Calculated properties

compound & functional & G_iso [GPa] & isotropic modulus of elasticity E [GPa] & Poisson's ratio (polycrystalline average) & single-crystal elastic constant C11 [GPa] & single-crystal elastic constant C12 [GPa] & single-crystal elastic constant C13 [GPa] & experimental value \\
\hline
cubic thallium cadmium sulfate & vdW-DF-cx & 20.4 & 51.3 & 0.255 & 63.8 & 20.5 & 20.5 & C11 = 78 GPa (I (cubic), single crystal, Brillouin scattering), C12 = 30.6 GPa (I (cubic), single crystal, Brillouin scattering) \\